First-principles data

| Crystal | Space group | Functional | Density of electronic states g(E) within roughly 0.2 eV on either side of the Fermi level [states/eV per atom] | Average Fermi velocity [10⁵ m/s] | Hill shear modulus [GPa] | E_Hill [GPa] | Elastic stiffness c11 [GPa] | Elastic stiffness c12 [GPa] |
|---|---|---|---|---|---|---|---|---|
| V2CSn | R-3m | DFT (PBEsol) | 1.006 | 3.063 | 48.32 | 130.1 | 218.8 | 68.39 |